We ran MACE-MPA-0 (machine-learned potential) on Ta6V2CrCo3 (space group Immm) and found that its enthalpy of formation is -0.07 eV per atom. We ran GGA-PBEsol on PdInSn (space group Ima2) and found that its enthalpy of formation is -0.44 eV per atom. We ran PET-OMAD-S (machine-learned potential) on Nb3C2 (space group R-3c) and found that its enthalpy of formation is -0.62 eV per atom. We ran HSE on In2SnTe4S (space group P1) (remark: doubtful: it includes the strain energy of another functional's geometry) and found that its enthalpy of formation is -0.28 eV per atom.